Computed values

r2SCAN+rVV10 shifted to the HSE06 gap run on C13H18BrNO in P21 finished: photon energy at which the direct absorption coefficient reaches 1 μm⁻¹ = 5.10 eV, theoretical absorption onset energy minus bandgap = 0.04 eV, photon energy at which the direct absorption coefficient reaches 10 μm⁻¹ = 5.19 eV, direct optical absorption coefficient α at λ = 589 nm = 0.00 per μm, ideal solar cell efficiency η (thickness L = 0.5 μm, direct absorption) = 0.0 %